Zr(CH3)I3(ads) → ZrI3(ads) + CH3(ads) on Al-terminated ZrAl3-type ZrAl3(110)
functional: rev-vdW-DF2
length of the breaking Zr-C bond in the transition state: 3.89 Å
ν‡ (magnitude of the imaginary frequency, fixed slab): 8 cm^-1
net QTAIM charge on the adsorbate in the transition state: -1.26 e
zero-point energy contribution to the forward activation barrier: -0.01 eV